Relaxed structures from a DFT study of Zr substituting for Al at the (101)[010] symmetric tilt grain boundary in θ-CuAl2

They can include metastable forms and reference structures, such as a clean host or a free molecule. Learned potentials proposed many of the starting structures, and made any amorphous part.

A slab (Al111Cu56Zr), relaxed in r2SCAN with the first 28 atoms held:
168
Lattice="9.0021 -3.8423 0 6.0014 7.6847 0 0 0 38.04" pbc="T T F"
Cu 5.957 0.001 16.125
Cu 11.958 0.001 16.125
Cu 8.958 3.843 16.125
Cu 14.96 3.843 16.125
Al 8.061 -1.443 16.526
Al 5.061 2.399 16.526
Al 11.062 2.399 16.526
Al 8.061 6.241 16.526
Cu 6.03 -1.553 18.077
Al 4.078 0.04 18.078
Al 10.079 0.041 18.078
Al 1.004 0.894 18.084
Al 7.005 0.895 18.084
Cu 3.03 2.289 18.077
Cu 9.031 2.29 18.077
Al 7.079 3.883 18.078
Al 13.08 3.883 18.078
Al 4.005 4.737 18.084
Al 10.006 4.737 18.084
Cu 6.03 6.132 18.077
Al 8.042 -1.456 19.645
Al 5.041 2.386 19.645
Al 11.043 2.386 19.645
Al 8.042 6.228 19.645
Cu 5.951 -0.002 20.035
Cu 11.953 -0.001 20.035
Cu 8.952 3.841 20.035
Cu 14.954 3.84 20.035
Al 7.311 -2.097 6.496
Al 4.313 1.749 6.496
Al 10.312 1.746 6.495
Al 7.314 5.589 6.497
Cu 5.967 -0.024 6.761
Cu 11.969 -0.023 6.758
Cu 8.968 3.818 6.76
Cu 14.969 3.819 6.759
Al 3.989 -1.567 7.143
Al 9.991 -1.566 7.14
Al 6.989 2.276 7.144
Al 12.991 2.277 7.142
Al 2.007 -0.076 8.302
Al 8.009 -0.078 8.303
Al 5.008 3.766 8.302
Al 11.009 3.765 8.303
Cu 5.995 -1.618 8.652
Cu 2.993 2.225 8.651
Cu 8.995 2.224 8.652
Cu 5.995 6.067 8.651
Al 8.013 -3.143 9.004
Al 5.012 0.701 9.004
Al 11.013 0.7 9.004
Al 8.013 4.543 9.006
Al 3.953 -1.642 10.178
Al 9.954 -1.642 10.178
Al 6.953 2.2 10.179
Al 12.954 2.2 10.178
Cu 2.977 0.693 10.526
Cu 8.978 0.692 10.527
Cu 5.978 4.535 10.528
Cu 11.979 4.535 10.527
Al 6.943 -0.802 10.854
Al 3.942 3.042 10.854
Al 9.944 3.041 10.853
Al 6.942 6.884 10.853
Al 8.025 -3.155 12.044
Al 5.024 0.688 12.044
Al 11.026 0.688 12.044
Al 8.026 4.53 12.043
Cu 2.98 -0.81 12.395
Cu 8.983 -0.811 12.395
Cu 5.982 3.032 12.396
Cu 11.983 3.032 12.396
Al 2.024 1.54 12.72
Al 8.025 1.539 12.72
Al 5.024 5.381 12.72
Al 11.024 5.381 12.719
Al 6.938 -0.813 13.908
Al 3.939 3.029 13.91
Al 9.939 3.029 13.909
Al 6.938 6.871 13.909
Cu 8.981 -2.309 14.269
Cu 5.981 1.533 14.269
Cu 11.982 1.533 14.269
Cu 8.981 5.376 14.269
Al 3.948 0.023 14.59
Al 9.949 0.022 14.591
Al 6.948 3.864 14.592
Al 12.95 3.863 14.59
Al 2.081 1.533 15.72
Al 8.083 1.533 15.719
Al 5.08 5.377 15.719
Al 11.083 5.375 15.718
Al 2.082 1.53 20.447
Al 8.079 1.533 20.45
Al 5.082 5.373 20.453
Al 11.083 5.374 20.453
Al 3.95 0.025 21.578
Al 9.95 0.029 21.572
Al 6.947 3.87 21.584
Al 12.948 3.863 21.582
Cu 8.985 -2.313 21.888
Cu 5.982 1.536 21.89
Cu 11.987 1.529 21.897
Cu 8.983 5.376 21.899
Al 6.938 -0.814 22.246
Al 9.95 3.03 22.246
Al 3.945 3.03 22.254
Al 6.944 6.874 22.253
Al 2.04 1.532 23.441
Al 8.031 1.531 23.426
Al 5.029 5.379 23.447
Al 11.039 5.366 23.437
Cu 2.99 -0.818 23.78
Cu 8.989 -0.821 23.761
Cu 5.987 3.03 23.784
Cu 11.984 3.015 23.784
Al 8.03 -3.162 24.112
Al 5.045 0.678 24.117
Al 11.036 0.675 24.127
Al 8.029 4.529 24.132
Al 6.949 -0.826 25.296
Al 3.95 3.028 25.316
Al 9.937 3.017 25.317
Al 6.953 6.878 25.331
Cu 3.004 0.678 25.645
Cu 8.989 0.69 25.62
Cu 11.988 4.508 25.642
Cu 5.962 4.552 25.645
Al 3.96 -1.671 25.989
Al 9.977 -1.648 25.971
Al 12.885 2.145 26.043
Al 6.943 2.192 25.978
Al 8.049 -3.157 27.158
Al 5.054 0.658 27.192
Al 8.016 4.552 27.16
Al 10.916 0.68 27.34
Cu 6.011 -1.684 27.514
Cu 3.027 2.18 27.507
Cu 8.965 2.192 27.519
Cu 5.978 6.051 27.526
Al 8.054 -0.186 27.784
Al 2.043 -0.152 27.871
Al 11.019 3.637 27.87
Al 5.019 3.708 27.859
Al 9.985 -1.656 28.993
Al 3.992 -1.633 29.02
Al 6.925 2.224 28.986
Al 12.98 2.159 29.112
Cu 8.959 3.736 29.349
Cu 6.112 -0.157 29.413
Cu 3.015 3.713 29.395
Cu 5.991 7.572 29.423
Al 6.864 -2.551 29.717
Al 4.092 1.413 29.728
Al 6.963 5.281 29.741
Zr 9.278 0.894 30.179
Al 2.013 -0.023 30.937
Al 10.876 3.506 30.874
Al 5.025 3.718 30.986
Cu 9.008 5.359 31.226
Cu 9.022 -2.295 31.267
Cu 6.216 1.432 31.279
Cu 12.003 1.359 31.339
Al 11.16 -1.056 31.518
Al 7.736 3.283 31.515
Al 4.706 -0.665 31.557
Al 13.615 3.298 31.592
Al 7.342 -0.674 31.747

A slab (Al111Cu56Zr), relaxed in r2SCAN with the first 28 atoms held:
168
Lattice="9.0021 -3.8423 0 6.0014 7.6847 0 0 0 38.04" pbc="T T F"
Cu 5.957 0.001 16.125
Cu 11.958 0.001 16.125
Cu 8.958 3.843 16.125
Cu 14.96 3.843 16.125
Al 8.061 -1.443 16.526
Al 5.061 2.399 16.526
Al 11.062 2.399 16.526
Al 8.061 6.241 16.526
Cu 6.03 -1.553 18.077
Al 4.078 0.04 18.078
Al 10.079 0.041 18.078
Al 1.004 0.894 18.084
Al 7.005 0.895 18.084
Cu 3.03 2.289 18.077
Cu 9.031 2.29 18.077
Al 7.079 3.883 18.078
Al 13.08 3.883 18.078
Al 4.005 4.737 18.084
Al 10.006 4.737 18.084
Cu 6.03 6.132 18.077
Al 8.042 -1.456 19.645
Al 5.041 2.386 19.645
Al 11.043 2.386 19.645
Al 8.042 6.228 19.645
Cu 5.951 -0.002 20.035
Cu 11.953 -0.001 20.035
Cu 8.952 3.841 20.035
Cu 14.954 3.84 20.035
Al 7.318 -2.095 6.499
Al 4.314 1.746 6.499
Al 10.318 1.747 6.498
Al 7.311 5.585 6.5
Cu 5.969 -0.024 6.762
Cu 11.971 -0.024 6.761
Cu 8.97 3.819 6.763
Cu 14.972 3.818 6.762
Al 3.99 -1.567 7.146
Al 9.994 -1.566 7.143
Al 6.99 2.277 7.146
Al 12.994 2.276 7.144
Al 2.009 -0.077 8.305
Al 8.011 -0.077 8.305
Al 5.01 3.766 8.305
Al 11.012 3.765 8.305
Cu 5.997 -1.618 8.652
Cu 2.996 2.224 8.653
Cu 8.998 2.224 8.652
Cu 5.997 6.067 8.655
Al 8.016 -3.143 9.007
Al 5.015 0.701 9.007
Al 11.017 0.701 9.007
Al 8.015 4.542 9.008
Al 3.955 -1.642 10.18
Al 9.957 -1.641 10.18
Al 6.955 2.2 10.18
Al 12.956 2.201 10.18
Cu 2.98 0.692 10.53
Cu 8.981 0.693 10.528
Cu 5.98 4.535 10.53
Cu 11.982 4.536 10.529
Al 6.944 -0.8 10.855
Al 3.944 3.041 10.855
Al 9.946 3.041 10.855
Al 6.943 6.884 10.856
Al 8.026 -3.154 12.045
Al 5.026 0.688 12.046
Al 11.028 0.688 12.044
Al 8.028 4.53 12.045
Cu 2.982 -0.811 12.396
Cu 8.985 -0.81 12.396
Cu 5.983 3.032 12.397
Cu 11.984 3.032 12.397
Al 2.025 1.539 12.722
Al 8.025 1.539 12.72
Al 5.025 5.382 12.721
Al 11.026 5.381 12.721
Al 6.939 -0.812 13.909
Al 3.939 3.028 13.91
Al 9.941 3.029 13.911
Al 6.939 6.872 13.91
Cu 8.981 -2.308 14.27
Cu 5.981 1.534 14.271
Cu 11.984 1.533 14.271
Cu 8.982 5.376 14.271
Al 3.949 0.021 14.591
Al 9.95 0.022 14.592
Al 6.95 3.863 14.592
Al 12.95 3.864 14.591
Al 2.083 1.532 15.72
Al 8.082 1.533 15.721
Al 5.084 5.375 15.72
Al 11.083 5.374 15.721
Al 11.081 5.372 20.449
Al 2.076 1.534 20.45
Al 8.082 1.534 20.453
Al 5.075 5.38 20.454
Al 3.951 0.022 21.571
Al 9.946 0.025 21.584
Al 6.948 3.878 21.58
Al 12.945 3.867 21.587
Cu 8.974 -2.307 21.893
Cu 11.98 1.533 21.902
Cu 5.979 1.551 21.876
Cu 8.981 5.367 21.894
Al 6.938 -0.803 22.244
Al 6.942 6.879 22.247
Al 3.934 3.032 22.254
Al 9.938 3.022 22.253
Al 2.031 1.535 23.428
Al 8.022 1.534 23.443
Al 5.024 5.388 23.447
Al 11.023 5.376 23.44
Cu 2.973 -0.814 23.762
Cu 8.981 -0.809 23.786
Cu 5.984 3.046 23.775
Cu 11.976 3.035 23.787
Al 8.037 -3.161 24.13
Al 5.002 0.706 24.066
Al 11.016 0.692 24.133
Al 8.046 4.529 24.14
Al 6.872 -0.816 25.201
Al 3.961 3.05 25.308
Al 6.976 6.871 25.325
Al 9.952 3.039 25.354
Cu 2.999 0.703 25.635
Cu 8.974 0.685 25.686
Cu 5.985 4.568 25.656
Cu 11.973 4.554 25.662
Al 9.958 -1.685 25.934
Al 3.922 -1.629 25.996
Al 12.961 2.221 25.989
Al 6.934 2.283 25.96
Al 8.005 -3.147 27.15
Al 4.928 0.772 27.194
Al 11.062 0.79 27.172
Al 8.012 4.601 27.222
Cu 5.966 -1.616 27.537
Cu 2.975 2.276 27.5
Cu 5.984 6.081 27.534
Al 7.502 0.286 27.631
Cu 8.974 2.243 27.562
Al 1.944 -0.003 27.898
Al 10.998 3.744 27.905
Al 4.98 3.786 27.88
Zr 9.526 -1.255 28.787
Al 3.891 -1.58 29.067
Al 12.964 2.24 29.124
Al 6.862 2.401 29.139
Cu 5.876 -0.038 29.432
Cu 11.965 -0.002 29.393
Cu 8.956 3.789 29.432
Cu 14.897 3.766 29.408
Al 6.85 -2.404 29.801
Al 3.84 1.526 29.771
Al 9.966 1.533 29.826
Al 6.919 5.313 29.789
Al 1.867 0.036 30.918
Al 7.898 0.058 30.985
Al 4.927 3.838 30.98
Al 10.91 3.859 31.037
Cu 8.894 -2.287 31.315
Cu 5.938 1.543 31.325
Cu 8.933 5.407 31.328
Cu 11.969 1.534 31.381
Al 10.695 -0.615 31.489
Al 4.594 -0.526 31.585
Al 7.66 3.278 31.618
Al 13.639 3.314 31.636

A slab (Al111Cu56Zr), relaxed in r2SCAN with the first 28 atoms held:
168
Lattice="9.0021 -3.8423 0 6.0014 7.6847 0 0 0 38.04" pbc="T T F"
Cu 5.957 0.001 16.125
Cu 11.958 0.001 16.125
Cu 8.958 3.843 16.125
Cu 14.96 3.843 16.125
Al 8.061 -1.443 16.526
Al 5.061 2.399 16.526
Al 11.062 2.399 16.526
Al 8.061 6.241 16.526
Cu 6.03 -1.553 18.077
Al 4.078 0.04 18.078
Al 10.079 0.041 18.078
Al 1.004 0.894 18.084
Al 7.005 0.895 18.084
Cu 3.03 2.289 18.077
Cu 9.031 2.29 18.077
Al 7.079 3.883 18.078
Al 13.08 3.883 18.078
Al 4.005 4.737 18.084
Al 10.006 4.737 18.084
Cu 6.03 6.132 18.077
Al 8.042 -1.456 19.645
Al 5.041 2.386 19.645
Al 11.043 2.386 19.645
Al 8.042 6.228 19.645
Cu 5.951 -0.002 20.035
Cu 11.953 -0.001 20.035
Cu 8.952 3.841 20.035
Cu 14.954 3.84 20.035
Al 10.282 1.815 6.429
Al 6.863 -2.41 6.511
Al 4.246 1.788 6.466
Al 7.288 5.676 6.484
Cu 5.956 0.003 6.644
Cu 8.898 -3.781 6.736
Cu 11.965 0.09 6.745
Cu 8.967 3.92 6.703
Al 6.982 2.454 6.859
Al 3.972 -1.468 7.081
Al 13.006 2.329 7.079
Zr 9.449 -1.099 7.423
Al 1.92 0.128 8.203
Al 5.014 3.827 8.257
Al 10.985 3.827 8.277
Al 7.412 0.38 8.54
Cu 2.974 2.321 8.604
Cu 8.98 2.266 8.577
Cu 6.009 6.12 8.628
Cu 5.967 -1.566 8.694
Al 8.015 -3.11 9.018
Al 4.865 0.742 8.973
Al 11.08 0.817 9.011
Al 7.999 4.596 8.965
Al 3.916 -1.63 10.187
Al 9.984 -1.65 10.21
Al 6.94 2.314 10.22
Al 12.989 2.251 10.176
Cu 8.975 0.676 10.449
Cu 2.976 0.722 10.524
Cu 5.97 4.57 10.511
Cu 11.976 4.554 10.534
Al 9.952 3.043 10.821
Al 3.957 3.059 10.839
Al 6.977 6.89 10.828
Al 6.888 -0.811 10.986
Al 11.018 0.696 12.027
Al 8.039 4.538 12.019
Al 8.035 -3.161 12.053
Al 4.989 0.712 12.086
Cu 2.973 -0.808 12.404
Cu 8.991 -0.807 12.382
Cu 5.982 3.047 12.398
Cu 11.979 3.034 12.395
Al 2.028 1.541 12.729
Al 8.02 1.528 12.698
Al 5.019 5.39 12.706
Al 11.019 5.38 12.729
Al 6.948 -0.806 13.921
Al 3.936 3.027 13.91
Al 9.936 3.015 13.903
Al 6.941 6.875 13.909
Cu 8.982 -2.306 14.275
Cu 5.986 1.549 14.285
Cu 11.986 1.53 14.264
Cu 8.983 5.366 14.268
Al 3.955 0.018 14.594
Al 9.955 0.021 14.577
Al 6.952 3.873 14.588
Al 12.948 3.865 14.59
Al 2.085 1.533 15.719
Al 8.09 1.529 15.721
Al 5.08 5.378 15.716
Al 11.087 5.371 15.723
Al 2.079 1.534 20.45
Al 8.081 1.534 20.449
Al 5.081 5.376 20.45
Al 11.081 5.375 20.448
Al 3.947 0.029 21.575
Al 9.948 0.03 21.576
Al 6.947 3.871 21.574
Al 12.948 3.873 21.577
Cu 8.984 -2.309 21.893
Cu 5.984 1.534 21.892
Cu 11.986 1.534 21.893
Cu 8.984 5.377 21.893
Al 6.946 -0.811 22.249
Al 3.944 3.029 22.248
Al 9.946 3.031 22.248
Al 6.944 6.873 22.249
Al 2.037 1.532 23.433
Al 8.039 1.533 23.434
Al 5.037 5.375 23.434
Al 11.04 5.375 23.433
Cu 2.99 -0.814 23.775
Cu 8.992 -0.813 23.776
Cu 5.991 3.029 23.775
Cu 11.992 3.029 23.775
Al 8.038 -3.155 24.123
Al 5.038 0.685 24.12
Al 11.04 0.686 24.122
Al 8.038 4.528 24.121
Al 6.954 -0.808 25.312
Al 3.952 3.035 25.31
Al 9.955 3.035 25.312
Al 6.953 6.877 25.311
Cu 2.992 0.691 25.638
Cu 8.994 0.691 25.64
Cu 5.992 4.533 25.639
Cu 11.994 4.534 25.64
Al 3.955 -1.653 25.988
Al 9.958 -1.653 25.987
Al 6.958 2.19 25.987
Al 12.958 2.19 25.987
Al 8.045 -3.146 27.168
Al 5.045 0.696 27.167
Al 11.046 0.697 27.168
Al 8.044 4.539 27.168
Cu 6.007 -1.655 27.509
Cu 3.006 2.188 27.507
Cu 9.008 2.188 27.508
Cu 6.007 6.03 27.507
Al 2.038 -0.154 27.849
Al 8.04 -0.155 27.85
Al 5.038 3.689 27.85
Al 11.041 3.688 27.851
Al 3.979 -1.653 29.034
Al 9.981 -1.654 29.033
Al 6.981 2.189 29.034
Al 12.982 2.189 29.035
Cu 5.995 -0.124 29.373
Cu 2.994 3.718 29.373
Cu 8.996 3.719 29.373
Cu 5.995 7.56 29.372
Al 6.978 -2.43 29.733
Al 3.978 1.413 29.732
Al 9.98 1.415 29.733
Al 6.978 5.255 29.733
Al 1.999 -0.08 30.885
Al 8.001 -0.08 30.885
Al 5 3.763 30.886
Al 11 3.763 30.89
Cu 9.023 -2.378 31.268
Cu 6.022 1.465 31.268
Cu 12.024 1.465 31.27
Cu 9.023 5.307 31.269
Al 4.678 -0.602 31.534
Al 10.678 -0.601 31.532
Al 7.679 3.24 31.533
Al 13.681 3.239 31.534
